Simulation summary

| formula | symmetry | method | calculated band gap [eV] |
|---|---|---|---|
| SrHf2O5 | P1, #1 | r²SCAN | 4.10 |
| Mn3Be3C | Fd-3m, #227 | r²SCAN | 0.00 |